Computed values

When a Ga atom (bonded to 4 O; 2.93 Å from the defect) at interstitial H (charge -1; as H on metal; nearest metals Zn at 1.7 Å, In at 1.9 Å, Ga at 2.9 Å, In at 3.1 Å and Ga at 3.5 Å) in amorphous InGaZnO$_{4}$ quenched at 270 K/ps is calculated with HSE06 on r²SCAN geometries (remark: such values missed their lab check; a learned potential made the glass; usually not the lowest form at this charge; includes a lasting rearrangement of the glass), the quadrupole interaction constant C_Q of the ⁷¹Ga nucleus is 17.7 MHz. When a Ga atom (bonded to 4 O; 3.67 Å from the defect) (the higher in coupling of 2 such) at an O vacancy holding one H (charge -1; as H on metal; the missing O was bonded to 2 Ga and 2 Zn; nearest metals Ga at 1.8 Å, Zn at 2.6 Å, Zn at 2.8 Å, Zn at 3.3 Å and Zn at 3.4 Å) in a-Ga-Zn-O (cation ratio Ga:Zn = 1:2) is calculated with LAK on r²SCAN geometries (remark: such values missed their lab check; a learned potential made the glass; metals trap two of the electrons, and in HSE06 such forms are almost never as stable as charge +1; includes a lasting rearrangement of the glass), the quadrupole interaction constant C_Q of the ⁷¹Ga nucleus is 21.6 MHz. We ran r2SCAN on a Ga atom (bonded to 4 O; 3.45 Å from the defect) at an O vacancy holding two H (charge +2; as one H on metal and a hydroxyl; the missing O was bonded to 1 In, 1 Ga and 2 Zn; nearest metals Ga at 1.7 Å, Zn at 2.1 Å, Zn at 2.3 Å, In at 2.8 Å and Ga at 3.5 Å) in amorphous In-Ga-Zn oxide (In:Ga:Zn = 1:3:2) (remark: such values missed their lab check; a learned potential made the glass) and found that its quadrupole interaction constant C_Q of the ⁷¹Ga nucleus is 18.6 MHz and its asymmetry η$_{Q}$ of the quadrupole coupling tensor is 0.33. We ran HSE06 on r²SCAN geometries on a Ga atom (bonded to 6 O; 2.55 Å from the defect) at interstitial H (charge -1; as a hydroxyl; nearest metals Ga at 2.3 Å, Ga at 2.5 Å, Ga at 2.6 Å, Ga at 2.9 Å and Ga at 3.2 Å) in amorphous-phase Ga$_{2}$O$_{3}$ (remark: such values missed their lab check; a learned potential made the glass; metals trap two of the electrons, and in HSE06 such forms are almost never as stable as charge +1; includes a lasting rearrangement of the glass) and found that its quadrupole interaction constant C_Q of the ⁷¹Ga nucleus is -9.8 MHz. We ran r2SCAN on a Ga atom (bonded to 4 O and 1 H; to 5 O without the defect; 1.94 Å from the defect) at an O vacancy holding one H (charge +1; as H on metal; the missing O was bonded to 2 Ga and 1 Zn; nearest metals Ga at 1.9 Å, Ga at 2.0 Å, Ga at 3.2 Å, Ga at 3.3 Å and Zn at 3.5 Å) in a-Ga-Zn-O (cation ratio Ga:Zn = 5:1) (remark: such values missed their lab check; a learned potential made the glass) and found that its quadrupole interaction constant C_Q of the ⁷¹Ga nucleus is -22.4 MHz and its asymmetry η$_{Q}$ of the quadrupole coupling tensor is 0.70. When a Ga atom (bonded to 4 O at 1.80 to 1.87 Å) (the 4th highest in coupling of 4 such) in a-In–Ga–Zn–O with cation ratio In:Ga:Zn = 1:3:6 (quenched, defect-free, sample ID 3) is calculated with LAK on r²SCAN geometries (remark: such values missed their lab check; a learned potential made the glass), the quadrupole interaction constant C_Q of the ⁷¹Ga nucleus is 11.7 MHz. When a Ga atom (bonded to 5 O at 1.86 to 2.01 Å) in a-Ga-Zn-O (cation ratio Ga:Zn = 2:1) (quenched, defect-free, sample ID 1) is calculated with LAK on r²SCAN geometries (remark: such values missed their lab check; a learned potential made the glass; the sign means little, as η is near 1), the quadrupole interaction constant C_Q of the ⁷¹Ga nucleus is -14.2 MHz. We ran LAK on r²SCAN geometries on a Ga atom (bonded to 4 O at 1.83 to 1.88 Å) in a-In–Ga–Zn–O with cation ratio In:Ga:Zn = 4:1:1 (quenched, defect-free, sample ID 1) (remark: such values missed their lab check; a learned potential made the glass) and found that its quadrupole interaction constant C_Q of the ⁷¹Ga nucleus is -12.9 MHz. We ran r²SCAN with semicore states on a Ga atom (bonded to 5 O at 1.89 to 2.04 Å) in a-In–Ga–Zn–O with cation ratio In:Ga:Zn = 10:1:1 (quenched, defect-free, sample ID 3) (remark: such values missed their lab check; a learned potential made the glass) and found that its quadrupole interaction constant C_Q of the ⁷¹Ga nucleus is -10.3 MHz. We ran LAK on r²SCAN geometries on a Ga atom (bonded to 5 O at 1.87 to 2.08 Å) in a-In–Ga–Zn–O with cation ratio In:Ga:Zn = 2:2:1 (quenched, defect-free, sample ID 5) (remark: such values missed their lab check; a learned potential made the glass) and found that its quadrupole interaction constant C_Q of the ⁷¹Ga nucleus is -25.9 MHz. We ran r2SCAN on a Ga atom (bonded to 5 O; 3.66 Å from the defect) at an O vacancy (charge +2; the missing O was bonded to 3 In; nearest metals In at 2.3 Å, In at 2.4 Å, In at 2.5 Å, In at 2.8 Å and Ga at 3.7 Å) in a-In-Ga-O (cation ratio In:Ga = 3:1) (remark: such values missed their lab check; a learned potential made the glass) and found that its quadrupole interaction constant C_Q of the ⁷¹Ga nucleus is 21.7 MHz and its asymmetry η$_{Q}$ of the quadrupole coupling tensor is 0.44. When a Ga atom (with a share of the trapped electrons; neighbours O at 1.81, 1.87 and 1.90 Å; nearest metal Zn at 2.40 Å; 4.15 Å from the defect) at interstitial H (charge -1; as a hydroxyl; nearest metals Zn at 2.2 Å, Ga at 2.3 Å, Zn at 2.5 Å, Zn at 2.6 Å and Zn at 2.7 Å) in a-Ga-Zn-O (cation ratio Ga:Zn = 1:5) is calculated with HSE06 on r²SCAN geometries (remark: such values missed their lab check; a learned potential made the glass; metals trap two of the electrons, and in HSE06 such forms are almost never as stable as charge +1; includes a lasting rearrangement of the glass), the quadrupole interaction constant C_Q of the ⁷¹Ga nucleus is 22.4 MHz and the asymmetry η$_{Q}$ of the quadrupole coupling tensor is 0.74. We ran r2SCAN on a Ga atom (bonded to 5 O; 3.91 Å from the defect) at an O vacancy (charge 0; the missing O was bonded to 1 In, 1 Ga and 1 Zn; nearest metals Zn at 1.7 Å, In at 1.8 Å, Ga at 2.4 Å, Zn at 2.9 Å and In at 3.2 Å) in a-In–Ga–Zn–O with cation ratio In:Ga:Zn = 2:1:2 (remark: such values missed their lab check; a learned potential made the glass) and found that its quadrupole interaction constant C_Q of the ⁷¹Ga nucleus is -17.6 MHz and its asymmetry η$_{Q}$ of the quadrupole coupling tensor is 0.30. We ran r2SCAN on a Ga atom (bonded to 4 O; 3.94 Å from the defect) at an O vacancy (charge +2; the missing O was bonded to 1 In, 1 Ga and 1 Zn; nearest metals In at 2.2 Å, Zn at 2.3 Å, Ga at 2.8 Å, Zn at 3.1 Å and Zn at 3.4 Å) in a-In–Ga–Zn–O with cation ratio In:Ga:Zn = 1:1:4 (remark: such values missed their lab check; a learned potential made the glass) and found that its quadrupole interaction constant C_Q of the ⁷¹Ga nucleus is -18.2 MHz and its asymmetry η$_{Q}$ of the quadrupole coupling tensor is 0.20. When a Ga atom (bonded to 5 O at 1.88 to 2.06 Å) in a-In–Ga–Zn–O with cation ratio In:Ga:Zn = 4:2:3 (quenched, defect-free, sample ID 6) is calculated with HSE06 on r²SCAN geometries (remark: such values missed their lab check; a learned potential made the glass), the quadrupole interaction constant C_Q of the ⁷¹Ga nucleus is 6.8 MHz. When a Ga atom (bonded to 4 O at 1.83 to 1.87 Å) (the 3rd highest in coupling of 4 such) in a-In–Ga–Zn–O with cation ratio In:Ga:Zn = 1:4:1 (quenched, defect-free, sample ID 1) is calculated with r2SCAN (remark: such values missed their lab check; a learned potential made the glass), the quadrupole interaction constant C_Q of the ⁷¹Ga nucleus is -11.0 MHz and the asymmetry η$_{Q}$ of the quadrupole coupling tensor is 0.26. We ran r2SCAN on a Ga atom (bonded to 4 O; 2.87 Å from the defect) at an O vacancy holding one H (charge +1; as H on metal; the missing O was bonded to 1 In, 2 Ga and 1 Zn; nearest metals Zn at 1.9 Å, In at 2.0 Å, Ga at 2.4 Å, Ga at 2.9 Å and Ga at 3.2 Å) in amorphous In-Ga-Zn oxide (In:Ga:Zn = 1:2:1) (remark: such values missed their lab check; a learned potential made the glass; includes a lasting rearrangement of the glass) and found that its quadrupole interaction constant C_Q of the ⁷¹Ga nucleus is 17.9 MHz and its asymmetry η$_{Q}$ of the quadrupole coupling tensor is 0.42. When a Ga atom (bonded to 5 O; 3.94 Å from the defect) at interstitial H (charge -1; as H on metal; nearest metals Ga at 1.7 Å, Ga at 1.8 Å, Ga at 2.3 Å, Ga at 2.8 Å and In at 3.3 Å) in a-In-Ga-O (cation ratio In:Ga = 1:5) is calculated with LAK on r²SCAN geometries (remark: such values missed their lab check; a learned potential made the glass; usually not the lowest form at this charge), the quadrupole interaction constant C_Q of the ⁷¹Ga nucleus is 16.8 MHz. When a Ga atom (bonded to 5 O; to 4 O without the defect; 3.89 Å from the defect) at an O vacancy holding one H (charge -1; as H on metal; the missing O was bonded to 2 In and 1 Ga; nearest metals Ga at 1.8 Å, In at 2.2 Å, In at 2.2 Å, Ga at 3.4 Å and In at 3.5 Å) in a-In–Ga–Zn–O with cation ratio In:Ga:Zn = 2:3:1 is calculated with LAK on r²SCAN geometries (remark: such values missed their lab check; a learned potential made the glass; it may ionize in a larger cell; metals trap two of the electrons, and in HSE06 such forms are almost never as stable as charge +1; includes a lasting rearrangement of the glass), the quadrupole interaction constant C_Q of the ⁷¹Ga nucleus is -12.0 MHz. When a Ga atom (bonded to 4 O; 3.69 Å from the defect) at an O vacancy holding two H (charge 0; as two H on metals; the missing O was bonded to 2 Ga and 1 Zn; nearest metals Ga at 1.8 Å, Zn at 1.9 Å, Ga at 2.2 Å, Zn at 3.2 Å and Ga at 3.2 Å) in a-Ga-Zn-O (cation ratio Ga:Zn = 1:1) is calculated with HSE06 on r²SCAN geometries (remark: such values missed their lab check; a learned potential made the glass), the quadrupole interaction constant C_Q of the ⁷¹Ga nucleus is -12.0 MHz. We ran r2SCAN on a Ga atom (bonded to 4 O; 2.53 Å from the defect) at interstitial H (charge -1; as H on metal; nearest metals Zn at 1.7 Å, Zn at 1.7 Å, Ga at 2.5 Å, Zn at 3.0 Å and Ga at 3.2 Å) in a-In–Ga–Zn–O with cation ratio In:Ga:Zn = 1:1:2 (remark: such values missed their lab check; a learned potential made the glass; usually not the lowest form at this charge) and found that its quadrupole interaction constant C_Q of the ⁷¹Ga nucleus is -25.3 MHz and its asymmetry η$_{Q}$ of the quadrupole coupling tensor is 0.62.